First-principles data

compound, space group, functional, result
OsMgF6, R-3, r2SCAN meta-GGA, nearest neighbours (Os–F) 1.95 Å; nearest neighbours (Mg–F) 1.98 Å
Ga2TeSeS, Cc, r2SCAN+rVV10, nearest neighbours (Ga–S) 2.35 Å; nearest neighbours (Ga–Se) 2.44 Å; nearest neighbours (Ga–Te) 2.52 Å
Ga2Pt3Mg2, R-3m, r2SCAN meta-GGA, nearest neighbours (Pt–Ga) 2.53 Å; nearest neighbours (Mg–Pt) 2.76 Å
SnAg3, P6_3/mmc, r2SCAN meta-GGA, nearest neighbours (Ag–Ag) 2.94 Å; nearest neighbours (Ag–Sn) 2.98 Å
InTl3At4, I4/mmm, r2SCAN+rVV10, nearest neighbours (In–At) 3.50 Å; nearest neighbours (Tl–At) 3.52 Å
GaAg9Mg2, P4/mmm, r2SCAN meta-GGA, nearest neighbours (Ag–Ag) 2.87 Å; nearest neighbours (Ag–Ga) 2.87 Å; nearest neighbours (Mg–Ag) 2.90 Å
In4CuPt2, R-3m, r2SCAN meta-GGA, nearest neighbours (Pt–Cu) 2.56 Å; nearest neighbours (Pt–In) 2.71 Å
IrCuBiO6, Pc, r2SCAN+U, nearest neighbours (Ir–O) 1.89 Å; nearest neighbours (Cu–O) 1.95 Å; nearest neighbours (Bi–O) 2.10 Å
Al3Pt2RhZr3, P-62m, r2SCAN meta-GGA, nearest neighbours (Rh–Al) 2.55 Å; nearest neighbours (Pt–Al) 2.69 Å; nearest neighbours (Zr–Pt) 2.82 Å
C13H14O3S, P-1, r2SCAN+rVV10, nearest neighbours (H–O) 1.01 Å; nearest neighbours (C–H) 1.08 Å; nearest neighbours (C–O) 1.23 Å; nearest neighbours (C–C) 1.37 Å; nearest neighbours (C–S) 1.74 Å
Al2Ni4Ti3, P-3m1, r2SCAN meta-GGA, nearest neighbours (Ni–Al) 2.45 Å; nearest neighbours (Ti–Ni) 2.48 Å
CrMn3Na3S8, R-3m, r2SCAN meta-GGA, nearest neighbours (Mn–S) 2.41 Å; nearest neighbours (Cr–S) 2.42 Å; nearest neighbours (Na–S) 2.81 Å
CuK5O2Se, P4/mmm, r2SCAN+rVV10, nearest neighbours (Cu–O) 1.78 Å; nearest neighbours (K–O) 2.60 Å; nearest neighbours (K–Se) 3.45 Å
MnZrGe, Pnma, r2SCAN meta-GGA, nearest neighbours (Mn–Ge) 2.53 Å; nearest neighbours (Zr–Ge) 2.79 Å
Ir2RhZr4, R-3m, r2SCAN meta-GGA, nearest neighbours (Zr–Ir) 2.77 Å; nearest neighbours (Zr–Rh) 2.84 Å
Ce2KSe3, P6_3/mmc, r2SCAN+rVV10, nearest neighbours (Ce–Se) 2.97 Å; nearest neighbours (K–Se) 3.30 Å
NpCu2Br6, P2_1/c, r2SCAN+rVV10, nearest neighbours (Cu–Br) 2.34 Å; nearest neighbours (Np–Br) 2.78 Å
C13H8Cu2N3O4, Cc, r2SCAN+rVV10, nearest neighbours (C–H) 1.08 Å; nearest neighbours (C–N) 1.17 Å; nearest neighbours (C–O) 1.24 Å; nearest neighbours (C–C) 1.38 Å; nearest neighbours (Cu–C) 1.82 Å; nearest neighbours (Cu–O) 1.95 Å
C5H16N2O10Te2V2, P-1, r2SCAN+U+rVV10, nearest neighbours (N–H) 1.03 Å; nearest neighbours (H–C) 1.09 Å; nearest neighbours (V–O) 1.63 Å; nearest neighbours (H–O) 1.74 Å; nearest neighbours (O–Te) 1.89 Å
Ga2RhV, P4/mmm, r2SCAN meta-GGA, nearest neighbours (Rh–Ga) 2.59 Å; nearest neighbours (V–Ga) 2.70 Å
ZnCuSi2O6, C2/c, r2SCAN+U, nearest neighbours (Si–O) 1.61 Å; nearest neighbours (Zn–O) 1.90 Å; nearest neighbours (Cu–O) 1.91 Å
Fr5HBr4, I4/mmm, r2SCAN+rVV10, nearest neighbours (Fr–H) 3.35 Å; nearest neighbours (Fr–Br) 3.58 Å
CoMgSi2, Cmcm, r2SCAN meta-GGA, nearest neighbours (Co–Si) 2.33 Å; nearest neighbours (Mg–Co) 2.48 Å
Ir2CoScB, P4/mmm, r2SCAN meta-GGA, nearest neighbours (Co–B) 1.99 Å; nearest neighbours (Ir–B) 2.05 Å; nearest neighbours (Sc–Ir) 2.85 Å